Computed values

With DFT (r2SCAN), we obtain for the (0001) face of IrCu$_{2}$ intermetallic (space group P-3m1) (18.8 Å film) a density of states N(E) averaged over approximately E$_{F}$ ± 0.2 eV of 0.663 states/eV per atom.